mBEEF gives the (010) surface of TaRh6Pt5 (Cmmm) (17.4 Å film) a workfunction of 5.27 eV.